Computed values

rev-vdW-DF2 on r2SCAN+rVV10 geometries predicts that Sn single atom + V_Se(top) in free-standing GaSe monolayer (remark: not checked against measurements; may not be converged; a trap on the path costs more to leave; from below, a trap on the path costs more to leave; assumes that the spin changes freely) has an energy barrier for penetration through the sheet from above, measured from the landing site of 1.97 eV and an activation energy for passing through the sheet from below, starting from the landing site of 0.74 eV. RPBE on r2SCAN+rVV10 geometries gives 1H-WS2 monolayer, free-standing, with one top-side S point vacancy and one Co atom (remark: not checked against measurements) an energy barrier for penetration through the sheet from above, measured from the landing site of 4.20 eV and an activation energy for passing through the sheet from below, starting from the landing site of 2.96 eV. RPBE on r2SCAN+rVV10 geometries predicts that one V atom on free-standing monolayer InSe with one Se vacancy in the upper face (remark: not checked against measurements; a trap on the path costs more to leave; from below, a trap on the path costs more to leave; leaving the opening costs more) has an energy barrier for penetration through the sheet from above, measured from the landing site of 0.50 eV and an activation energy for passing through the sheet from below, starting from the landing site of 0.44 eV. r2SCAN+rVV10 predicts that one Mo atom on free-standing monolayer 1H-WSe2 with two neighbouring Se vacancies in the upper face (remark: not checked against measurements; the top is a crossing of two electronic states; from below, a trap on the path costs more to leave; assumes that the spin changes freely) has an energy barrier for penetration through the sheet from above, measured from the landing site of 3.53 eV and an activation energy for passing through the sheet from below, starting from the landing site of 0.24 eV.